DFT results

According to HSE06 on r2SCAN+rVV10 geometries, Ba-doped monoclinic ZrO2 (P21/c) with Ba on 6.25% of cation sites and charge-compensating vacancies on 3.12% of O sites (in-plane lattice fixed to the polar phase's (001) plane at +2% biaxial strain, most stable orientation of this phase, one Zr30Ba2O62 special quasirandom structure) (remark: not checked against measurements) has an energy referenced to the polar Pca21 film of -49.9 meV per formula unit.
At the RPBE//rev-vdW-DF2 level, the reaction Al(C2H5)2(EtCp)* → Al(C2H5)2* + (EtCp)* on Al-terminated NiAl(100) shows a transition-state energy referenced to the vapour-phase reactant of -0.29 eV.